AlY<sub>3</sub>S (Pnma) was studied in r²SCAN+rVV10, where its plasma frequency equals 2.06 eV, its root mean square (RMS) electron velocity on the Fermi surface equals 2.86 ×10⁵ m/s, its λ × ρ<sub>0</sub> equals 36.8 ×10⁻¹⁶ Ω m², its min. plasma freq. equals 0.78 eV, its ω<sub>p</sub>,max equals 3.35 eV and its resistivity–mean free path product along the best axis equals 14.9 ×10⁻¹⁶ Ω m².
Ti<sub>2</sub>Na<sub>2</sub>Sb<sub>2</sub>O (I4/mmm) was studied in r²SCAN, where its plasma frequency equals 0.64 eV, its root mean square (RMS) electron velocity on the Fermi surface equals 2.70 ×10⁵ m/s, its λ × ρ<sub>0</sub> equals 379 ×10⁻¹⁶ Ω m², its min. plasma freq. equals 0.20 eV, its ω<sub>p</sub>,max equals 0.77 eV and its resistivity–mean free path product along the best axis equals 271 ×10⁻¹⁶ Ω m².
YScC (P3m1) was studied in r²SCAN+rVV10, where its plasma frequency equals 1.42 eV, its root mean square (RMS) electron velocity on the Fermi surface equals 1.76 ×10⁵ m/s, its λ × ρ<sub>0</sub> equals 45.2 ×10⁻¹⁶ Ω m², its min. plasma freq. equals 0.97 eV, its ω<sub>p</sub>,max equals 1.60 eV and its resistivity–mean free path product along the best axis equals 35.7 ×10⁻¹⁶ Ω m².
Within r²SCAN, Sr<sub>5</sub>Ba (C2/m) is found to have a plasma frequency of 0.76 eV, a root mean square (RMS) electron velocity on the Fermi surface of 2.23 ×10⁵ m/s, a λ × ρ<sub>0</sub> of 210 ×10⁻¹⁶ Ω m², a min. plasma freq. of 0.39 eV, an ω<sub>p</sub>,max of 0.95 eV and a resistivity–mean free path product along the best axis of 146 ×10⁻¹⁶ Ω m².
Within r²SCAN, Zr4Pd2O (Fd-3m) is found to have a plasma frequency of 1.49 eV, a root mean square (RMS) electron velocity on the Fermi surface of 1.61 ×10⁵ m/s and a λ × ρ<sub>0</sub> of 38.5 ×10⁻¹⁶ Ω m².
IrSrGe (P4/nmm) was studied in r²SCAN+rVV10, where its plasma frequency equals 2.44 eV, its root mean square (RMS) electron velocity on the Fermi surface equals 3.64 ×10⁵ m/s, its λ × ρ<sub>0</sub> equals 31.8 ×10⁻¹⁶ Ω m², its min. plasma freq. equals 2.18 eV, its ω<sub>p</sub>,max equals 2.55 eV and its resistivity–mean free path product along the best axis equals 30.2 ×10⁻¹⁶ Ω m².
Within r²SCAN, GaCaBa (C2/m) is found to have a plasma frequency of 2.64 eV, a root mean square (RMS) electron velocity on the Fermi surface of 4.36 ×10⁵ m/s, a λ × ρ<sub>0</sub> of 33.0 ×10⁻¹⁶ Ω m², a min. plasma freq. of 1.42 eV, an ω<sub>p</sub>,max of 3.62 eV and a resistivity–mean free path product along the best axis of 19.0 ×10⁻¹⁶ Ω m².
Ba4RhO (P2/m) was studied in r²SCAN+rVV10, where its plasma frequency equals 1.63 eV, its root mean square (RMS) electron velocity on the Fermi surface equals 2.99 ×10⁵ m/s, its λ × ρ<sub>0</sub> equals 59.4 ×10⁻¹⁶ Ω m², its min. plasma freq. equals 1.06 eV, its ω<sub>p</sub>,max equals 1.90 eV and its resistivity–mean free path product along the best axis equals 46.3 ×10⁻¹⁶ Ω m².
Co<sub>2</sub>La<sub>4</sub>Ca<sub>3</sub> (C2/m) was studied in r²SCAN, where its plasma frequency equals 1.56 eV, its root mean square (RMS) electron velocity on the Fermi surface equals 2.16 ×10⁵ m/s, its λ × ρ<sub>0</sub> equals 47.7 ×10⁻¹⁶ Ω m², its min. plasma freq. equals 1.34 eV, its ω<sub>p</sub>,max equals 1.76 eV and its resistivity–mean free path product along the best axis equals 38.6 ×10⁻¹⁶ Ω m².
Within r²SCAN, Zn<sub>4</sub>Ba<sub>5</sub> (C2/m) is found to have a plasma frequency of 0.80 eV, a root mean square (RMS) electron velocity on the Fermi surface of 1.69 ×10⁵ m/s, a λ × ρ<sub>0</sub> of 139 ×10⁻¹⁶ Ω m², a min. plasma freq. of 0.78 eV, an ω<sub>p</sub>,max of 0.81 eV and a resistivity–mean free path product along the best axis of 134 ×10⁻¹⁶ Ω m².
Within r²SCAN, Ga<sub>2</sub>PtIrNi<sub>2</sub>Ti<sub>2</sub> (Pm) is found to have a plasma frequency of 3.17 eV, a root mean square (RMS) electron velocity on the Fermi surface of 2.95 ×10⁵ m/s, a λ × ρ<sub>0</sub> of 15.5 ×10⁻¹⁶ Ω m², a min. plasma freq. of 2.28 eV, an ω<sub>p</sub>,max of 3.81 eV and a resistivity–mean free path product along the best axis of 11.0 ×10⁻¹⁶ Ω m².
Fe<sub>4</sub>MnCuO<sub>8</sub> (F-43m) was studied in r²SCAN+U, where its plasma frequency equals 0.33 eV, its root mean square (RMS) electron velocity on the Fermi surface equals 0.94 ×10⁵ m/s, its λ × ρ<sub>0</sub> equals 502 ×10⁻¹⁶ Ω m² and its current spin polarization equals 73 %.